{"compound": "V_O + 2 F near the a-HfO2/a-InGaZnO4 interface", "system": "d_int = 0.8 Å (in a-InGaZnO4, from interface #1)", "method": "DFT-HSE06", "remark": "one site in one model; a nearby site is lower; a lower state of another sort isn't counted; includes a wider rearrangement of the stack; a lower structure may be missing; not checked against measurements", "total detachment energy of 2 F to free atoms, Fermi level at the valence band edge of amorphous InGaZnO4 [eV]": 3.11, "E_bind(2 F) referenced to free atoms, positive for binding, at EF = midgap of a-InGaZnO4 [eV]": 5.74, "E_bind(2 F) referenced to free atoms, positive for binding, at EF = EC of a-InGaZnO4 [eV]": 8.36}
{"compound": "amorphous In-Zn oxide (In:Zn = 1:3)", "system": "Zn atom (neighbours O at 1.89, 1.99 and 2.00 Å; H at 1.71 Å; nearest metal Zn at 2.72 Å; 1.71 Å from the defect) at an O vacancy holding one H (charge -1; as H on metal; the missing O was bonded to 1 In and 3 Zn; nearest metals Zn at 2.0 Å, Zn at 2.1 Å, Zn at 2.4 Å, In at 2.5 Å and Zn at 3.1 Å)", "method": "HSE06 ΔSCF on r2SCAN geometries", "remark": "not checked against measurements; a learned potential made the glass; it may ionize in a larger cell; metals trap two of the electrons, and in HSE06 such forms are almost never as stable as charge +1; includes a lasting rearrangement of the glass; without the cell's charged background, about 0.2 eV higher per unit of positive charge", "Zn 2p BE shift vs. mean Zn BE of the defect-free film [eV]": 0.07}
{"compound": "a free-standing (112) film of 8 cation layers cut from tetragonal (P42/nmc) Hf0.5Zr0.5O2", "system": "indexed on a 3.6 × 3.6 × 5.2 Å cell, Hf and Zr in alternate planes, with 5 H2O taken up on each face per 37 Å² cell", "method": "r2SCAN+rVV10", "remark": "not checked against measurements; the film left that phase as it relaxed, and what it became depends on the search; some molecules are loosely bound and turn easily; sensitive to the arrangement of H", "vacuum-level difference ΔE_vac between the two sides (absolute value) [eV]": 0.01}
{"compound": "low-density amorphous InGaZnO4 (5.24 g/cm³)", "system": "In atom (with a share of the trapped electrons; neighbours O at 2.13, 2.14 and 2.29 Å; nearest metal In at 2.92 Å; 2.65 Å from the defect) at interstitial H (charge -1; as a hydroxyl; nearest metals Zn at 2.4 Å, Ga at 2.6 Å, In at 2.6 Å, In at 2.7 Å and Ga at 2.9 Å)", "method": "HSE06 ΔSCF on r2SCAN geometries", "remark": "not checked against measurements; a learned potential made the glass; metals trap two of the electrons, and in HSE06 such forms are almost never as stable as charge +1; without the cell's charged background, about 0.2 eV higher per unit of positive charge", "In 3d BE shift vs. mean In BE of the defect-free film [eV]": -0.18}
{"compound": "the reaction MoI2* → MoI* + I* on Mo(110) precovered with 6.2 O per nm²", "system": "1.12 nm² cell", "method": "harmonic transition-state theory on rev-vdW-DF2", "remark": "this method missed its lab check on clean surfaces' barriers; the layer rearranges into a higher form than its reference, and a lower one may exist", "log10 k_fwd (s⁻¹) at 200 °C": 8.0, "log10 k_fwd (s⁻¹) at 300 °C": 8.8, "log10 k_fwd (s⁻¹) at 400 °C": 9.4, "log10 kb (s⁻¹ per site, unit coverages) at 300 °C": 12.0}
{"compound": "aqueous cleavage of the Si-Cl bond of Si(OSiH3)(OH)2-Cl (a cluster model of SiO2 with leftover Cl) by HF", "system": "microsolvated by 3 extra waters, 1 mol/L etchant, associative route", "method": "PBE0-D3(BJ)/SMD//B3LYP-D4", "remark": "this method missed its lab check", "Δ‡G at 25 °C (greatest increase from the reactants or any preceding local minimum) [kJ mol⁻¹]": 45.7, "per-bond log10 TST rate (rate in s⁻¹) for 1 M etchant at T = 25 °C": 4.8}
{"compound": "Si–Cl bond-breaking reaction of Si(SiH3)3–Cl, a cluster model for Si following halogen-based etching, with OH⁻(aq)", "system": "3 extra explicit H2O, [etchant] = 1 M, direct route, no adduct", "method": "r2SCAN-D4/SMD//B3LYP-D4", "remark": "this method missed its lab check", "ΔG(separated reactants → reactant complex) at 25 °C [kJ mol⁻¹]": 41.9, "free energy of the product complex with respect to the isolated reactants at 25 °C [kJ mol⁻¹]": -71.2}
{"compound": "Ir4 cluster on Ag(111)", "system": "lowest-energy structure found, unreacted with the surface", "method": "r2SCAN+rVV10", "remark": "this method missed its lab check", "Eb/n relative to isolated adatoms (positive = attractive) [eV]": 1.88, "reaction energy for cluster(N) → cluster(N−1) + isolated adatom, all adsorbed [eV]": 3.11, "E_form per atom (vs. bulk metal) [eV]": 2.42, "E_bind per atom, free-atom reference (positive = stable) [eV]": 5.16, "E_2 + E_2 − EN (adsorbed clusters, N the total number of atoms) [eV]": 3.33}
{"compound": "2H-MoSe2:Re (P63/mmc, 12.5% Mo-site substitution, [Re] = 2.0×10²¹ cm⁻³)", "system": "neutral dopants periodically arranged in the layered bulk, cell fixed to the undoped r2SCAN+rVV10 one, spin-orbit interaction omitted", "method": "LAK on r2SCAN+rVV10 geometries", "remark": "the same calculation in HSE06 missed its lab check; the band is ill-defined at some k-points; the sampled k-points may miss some valleys", "m*e,opt [m₀]": 0.807, "ħω_p [eV]": 1.86}
{"compound": "rutile TiO2 with 1 Ti replaced by La and 1 interstitial lithium in a supercell of 8 formula units", "system": "lowest in energy of the arrangements tried, cell shape and volume relaxed, space group P1", "method": "DFT-PBEsol", "remark": "not checked against measurements; the rutile cell is partly reconstructed", "lowest zone-center optical phonon frequency of the 25-atom cell without LO-TO splitting [cm^-1]": 71, "frequency of the highest zone-center optical mode (25 atoms per cell, no LO/TO splitting) [cm^-1]": 832}
{"compound": "Sb-doped InGaZnO4 (R3m, 6.25% of Zn sites, 7.7×10²⁰ cm⁻³)", "system": "Ga/Zn layer-ordered crystal, periodic neutral dopants on Cs sites, pristine r2SCAN cell, no SOC", "method": "DFT-r2SCAN", "remark": "not checked against measurements", "ratio of doped to pristine band group velocity at the Fermi level, with supercell folding corrected for": 0.87, "spectral weight retained by the unfolded band at EF [%]": 88, "relative Sb weight in the band's Fermi-surface states [%]": 2.4, "pre-doping band weight on the replaced atom at EF [%]": 0.5}
{"compound": "rupture of the Si–Cl bond in SiCl3-Cl on reaction with F⁻ in aqueous medium", "system": "microsolvated by 3 extra waters, 1 mol/L etchant, associative route", "method": "LC-ωPBE-D3(BJ)/SMD//B3LYP-D4", "remark": "this method missed its lab check; the change with temperature is unreliable; rough, as its top isn't a saddle", "per-bond log10 TST rate (rate in s⁻¹) for 1 M etchant at T = 80 °C": 4.7}
{"compound": "AlB2-type LuB2", "system": "structure optimized with r2SCAN", "method": "r2SCAN + Boltzmann transport with a constant mean free path", "remark": "this method missed its lab check; the bands' parts of the mean Hall coefficient nearly cancel, so unequal scattering could change even its sign", "apparent carrier density 1/(e·abs(⟨RH⟩)) at 295 K [×10²² cm⁻³]": 79.5, "μH(295 K) per nm of mean free path [cm2/V·s]": 0.0719}
{"compound": "CH3NH2* → CH2NH2* + H* on the N-terminated ε-TaN(10-11) surface", "method": "r2SCAN+rVV10//rev-vdW-DF2", "remark": "not checked against measurements", "surface reaction energy ΔE, each adsorbate in its own cell [eV]": -0.79}
{"compound": "loss of H⁺ and 2 H2O from [WO2(H3SiO4)(OH)(H2O)2] to form [WO3(H3SiO4)]⁻ in water", "system": "ligand, in any protonation state: silicate", "method": "DLPNO-CCSD(T)/CBS//B3LYP-D4 plus ωB97M-V/SMD solvation with no outer waters and a literature proton hydration energy", "remark": "the same calculation in ωB97M-V/SMD missed its lab check; the method's mean absolute error on like measurements is 4.4 log units", "pKa value at 25 °C": 0.9}
{"compound": "NiSi(010) (Pnma, b < a and b < c) with 10.6 H atoms per nm² adsorbed on the clean surface", "system": "reaction H(g) → H(surface), A = 1.13 nm² per surface cell", "method": "r2SCAN+rVV10", "remark": "not checked against measurements; a rebuilt layer, which a real surface needn't reach; the starting surface has a lower form", "mean energy change of the reaction on going from zero to this coverage [eV]": -2.79}
{"compound": "bare (001) face of TiSi2 in the C54 structure (Strukturbericht notation)", "system": "reaction Hf(NMe2)4 → C8H23HfN4* + H* (by C-H scission; Hf(NMe2)4 = tetrakis(dimethylamido)hafnium) at a full inhibitor layer of 3-hexyne (bound by hexyne → C6H9* + H*; 2.6 per nm²), 1.57 nm² supercell, gas pressure 10 Pa", "method": "transition-state theory on r2SCAN+rVV10", "remark": "not checked against measurements; a product has no bond to the surface, and might desorb; assumes that the H is carried off; the slab has a lower form; with estimated vibrations", "common logarithm of the net per-site reaction rate in s⁻¹ at 150 °C, competition from other reactions ignored": -20.7, "common logarithm of the net per-site reaction rate in s⁻¹ at 250 °C, competition from other reactions ignored": -18.1, "common logarithm of the net per-site reaction rate in s⁻¹ at 350 °C, competition from other reactions ignored": -16.4}
{"compound": "*CH3NH → *CH3N + *H over W(110)", "method": "rev-vdW-DF2", "remark": "not checked against measurements", "surface reaction energy ΔE, each adsorbate in its own cell [eV]": -1.10}
{"compound": "monoclinic HfO2", "space_group": "P21/c", "system": "Au on Hf's site, net spin 0 μB at charge -1 and 1 μB at charge -2", "method": "DD-r2SCAN", "remark": "such values missed their lab check", "Eem^vert (e⁻ capture, initial q = -1) [eV]": 1.41, "vertical optical transition energy for electron ionization at q = -2 [eV]": 4.23}
{"compound": "zinc-blende AlSb", "system": "C_i", "method": "DFT-HSE06", "remark": "a lower state may be missing; a charge may not be stable; unreliable, as a larger cell changes the relaxation energy greatly; this method missed its lab check on levels", "average phonon energy for hole capture in charge state -1 [meV]": 26}
{"compound": "free-standing (100) film of 5 cation layers cut from body-centred tetragonal (P42/mnm) GaN", "system": "orientation given in the axes of a 5.5 × 5.5 × 3.2 Å cell, both faces clean", "method": "one-shot HSE06 on r2SCAN+rVV10 orbitals and geometries", "remark": "not checked against measurements; the k-mesh can miss a band edge", "Eea relative to the bulk conduction-band edge (mean of both sides) [eV]": 3.33}
{"compound": "methylated amorphous SiO2 (a model of SiOCH), with 2.8 Si-CH3 and 1.4 OH per nm²", "system": "1,3-dimethylimidazol-2-ylidene adsorbed, 1.45 nm² cell", "method": "r2SCAN+rVV10", "remark": "one patch of a glass that a learned potential made; the slab may have a lower form", "nearest-neighbor distance from the molecule's C to surface H [angstrom]": 1.59, "net Bader charge of the adsorbed molecule [e]": 0.16}
{"compound": "bond scission in MoO(HCl)(NH2)Cl2* to give MoO(NH2)Cl2* and HCl* on a β-Mo2N(001) slab terminated by Mo and N atoms", "method": "harmonic transition-state theory on r2SCAN+rVV10//rev-vdW-DF2", "remark": "the same calculation in rev-vdW-DF2 missed its lab check on barriers; the saddle is mainly another motion than the bond's breaking", "log10 k_fwd (s⁻¹) at 200 °C": 5.6, "log10 k_fwd (s⁻¹) at 300 °C": 7.1, "log10 k_fwd (s⁻¹) at 400 °C": 8.2, "log10 kb (s⁻¹ per site, unit coverages) at 300 °C": 6.1}
{"compound": "the reaction SiH2OC(CH3)(CHC(CH3)(O))* → acac* + SiH2* on Ru/Si-terminated CsCl-type RuSi(110)", "system": "acac: acetylacetonate", "method": "harmonic transition-state theory on optB88-vdW//rev-vdW-DF2", "remark": "the same calculation in rev-vdW-DF2 missed its lab check on barriers", "log10 k_fwd (s⁻¹) at 200 °C": 3.2, "log10 k_fwd (s⁻¹) at 300 °C": 5.1, "log10 k_fwd (s⁻¹) at 400 °C": 6.4, "log10 kb (s⁻¹ per site, unit coverages) at 300 °C": 9.1}